Calculated properties

In9Pt4Mg11 (space group Cmmm, no. 65) / r2SCAN / field gradient Vzz (Pt) 8.02 ×10²¹ V/m² / field gradient's asymmetry (Pt) 0.54
Rh2MgCa6 (space group Immm, no. 71) / r2SCAN / plasma frequency 1.90 eV / rms Fermi velocity 2.75 ×10⁵ m/s / resistivity times mean free path 40.5 ×10⁻¹⁶ Ω m² / lowest plasma frequency 1.72 eV / highest plasma frequency 2.05 eV / resistivity times mean free path along best axis 34.5 ×10⁻¹⁶ Ω m²